rev-vdW-DF2 predicts that Ba₅Sr₃Ca₂Zn₂ [I4mm] (I4mm order with 47% unlike pairs) (remark: doubtful: it includes the strain energy of another functional's geometry) has a relative energy E_rel (reference: Imm2 ordering) of -5.496 meV per atom.

GGA-PBEsol gives Hg₃S₂Te [Cc] (P1 order) (remark: doubtful: it relaxed to a cell whose proportions differ from the given one's by over 8%) a relative energy E_rel (reference: Imm2 ordering) of -2.165 meV per atom.